Formula	Space group	System	Functional	Remark	Result
ZrTa2Si2	P4/mbm	W substituting for Zr, 1 in 6	MACE-MPA-0 (machine-learned potential)	-	substitution energy 0.77 eV
Ba2GeAs2	P21/c	In-for-Ge substitution, 1 in 8	DFT-PBEsol	-	substitution energy 0.59 eV
Pt2Fe	P-62m	-	PBEsol+DMFT	-	largest lasting moment of a d shell in the paramagnet 2.787 μB; largest instantaneous moment of a d shell 2.954 μB
AgCu3Y4Se8	P3m1	-	MACE-MPA-0 (machine-learned potential)	-	volume 24.5 Å³/atom
NbGdO4	C2/c	Ru-for-Nb substitution, 1 in 4	DFT-PBEsol	doubtful: a missing or small moment may come from starting with too little spin, or none	net spin moment of the cell 29 μB
BaIr2	P4332	Cu substituting for Ir, 1 in 16	rev-vdW-DF2	-	density of states within about 0.4 eV of the Fermi level 0.614 states/eV per atom
GaZnAg	P3m1	-	DFT-HSE06	-	density of states within about 0.2 eV of the Fermi level 0.240 states/eV per atom; mean Fermi velocity 12.96 10⁵ m/s
GaCr2C(11-20) surface	R3m	8.5 Å film	BEEF-vdW	-	density of states within about 0.2 eV of the Fermi level 0.674 states/eV per atom; spin polarisation near the Fermi level 23.29 %; largest spin moment on one atom 2.371 μB
W2P3	C2/m	neutral vacancy on the P sublattice (site 1 of 3), 30-atom cell, W-rich	DFT-r2SCAN	-	formation energy 2.71 eV
SnHf3Se6Te2	Cm	2D sheet, 1 layer	rVV10	-	density of states within about 0.2 eV of the Fermi level 0.253 states/eV per atom
CaSrO2	P4/mmm	P-for-O substitution (next to 2 Ca and 4 Sr), 1 in 16	LMBJ	-	net spin moment of the cell 1 μB; largest spin moment on one atom 0.426 μB
Co2CuAl4	I4/mmm	-	DFT-PBEsol	-	bulk modulus 117 GPa